Calculated properties

Calculations on bis(ethylcyclopentadienyl)ruthenium adsorbed on a full inhibitor layer of aniline (bound by aniline → C6H6N* + ½ H2; 2.6 per nm²), less one molecule per cell, on bare Mo(110) surface (1.54 nm² cell) with r2SCAN+rVV10 yield a shortest distance from the molecule's Ru to the surface's Mo of 2.62 Å, a shortest distance from the molecule's H to the surface's Mo of 1.93 Å, a height of the precursor's Ru above the undisturbed layer's top heavy atom of -0.1 Å and a net Bader charge of the adsorbed molecule of -0.85 e.